cubic boron arsenide, sheared by +3.38% between the [110] and [001] axes; r2SCAN+rVV10; E_strained − E_unstrained 7.706 meV/atom; shear stress σs 5.351 GPa
InGa4PAs4 (R3m, #160), (0001)-plane biaxial strain: +1.5%, cell clamped out of plane; r²SCAN; E_strained − E_unstrained 5.498 meV/atom; direction-averaged in-plane stress σip (positive for tension) 2.428 GPa
CuCdGaS3 (Cm, #8), under biaxial strain of -3% in the (001) plane; PET-OMAD-S (machine-learned potential); E_strained − E_unstrained 10.60 meV/atom; direction-averaged in-plane stress σip (positive for tension) -2.869 GPa
β-cristobalite silica (I-42d, #122), under biaxial strain of +1.5% in the (110) plane; non-SCC DFTB (tight binding); E_strained − E_unstrained 2.006 meV/atom; direction-averaged in-plane stress σip (positive for tension) 1.493 GPa